Computed values

Crystal & Symmetry & Method & Cell volume per atom [Å³ per atom] \\
\hline
Ti2TcRu & P4/mmm & r2SCAN & 15 \\